DFT results

PBE+U predicts that BaCaHfTiO6 (I-4) (remark: doubtful: it includes the strain energy of another functional's geometry) has an E_mix (ref. BaCaTi2O6 and BaCaHf2O6, both I-42m) of 3.054 meV/atom.